DFT results

initially bare tetragonal SrTiO3(001), TiO2-ended, after adsorbing 14.9 HCl per nm², 1.21 nm² cell | r²SCAN+rVV10 (remark: a rebuilt layer, which a real surface needn't reach) | mean Bader charge (added H bonded to 1 O): 0.61 e | mean H-O bond length (added H bonded to 1 O): 0.984 Å
GaN(0001) with 3 F per 4 outermost Ga atoms, after adsorbing 5.7 HF per nm², 1.05 nm² cell | r²SCAN+rVV10 (remark: a rebuilt layer, which a real surface needn't reach; the polar slab has an unscreened field) | mean Bader charge (added H bonded to 1 N): 0.48 e | mean H-N bond length (added H bonded to 1 N): 1.022 Å
fluorinated MgO(111) with 13.1 bridging F per nm² and 4.4 adsorbed HF per nm², 0.92 nm² cell | r²SCAN+rVV10 (remark: a rebuilt layer, which a real surface needn't reach) | mean Bader charge (added H bonded to 1 O): 0.59 e | mean H-O bond length (added H bonded to 1 O): 0.962 Å
initially bare 4H-SiC(11-20), after adsorbing 7.5 I per nm², 1.07 nm² cell | r²SCAN+rVV10 | mean Bader charge (added I bonded to 1 Si): -0.50 e | mean I-Si bond length (added I bonded to 1 Si): 2.635 Å
(010) surface of β-Ga2O3, hydroxylated with 5.8 terminal and 5.8 bridging OH groups per nm², following adsorption of 5.8 HF per nm², 1.37 nm² cell | r²SCAN+rVV10 (remark: the starting surface has a lower form) | mean Bader charge (added F bonded to 1 Ga): -0.79 e | mean F-Ga bond length (added F bonded to 1 Ga): 1.911 Å
I/CoSi2(111) (Si-Co-Si trilayer termination) at 8.2 I nm⁻², from the clean surface, 1.10 nm² cell | r²SCAN+rVV10 | mean Bader charge (added I bonded to 1 Co and 1 Si): -0.35 e | mean I-Co bond length (added I bonded to 1 Co and 1 Si): 2.666 Å | mean I-Si bond length (added I bonded to 1 Co and 1 Si): 2.574 Å